Computed values

We ran r2SCAN ΔSCF on HSE06 geometries on a Zr atom (bonded to 6 O at 1.98 to 2.25 Å; 2.5 Å from the defect's centre; 6.5 Å into the orthorhombic Hf0.5Zr0.5O2 from the other interface) at an O vacancy (charge +2; 4.5 Å into the orthorhombic Hf0.5Zr0.5O2 from the interface) in a stack of orthorhombic Hf0.5Zr0.5O2(100) on amorphous SiO2 (remark: atoms' shifts narrowly missed their lab check; one small model of the interface; the alloy is an ordered stand-in; includes a wider rearrangement of the stack) and found that its defect-induced shift in the Zr 3d binding energy of the same atom is 0.17 eV.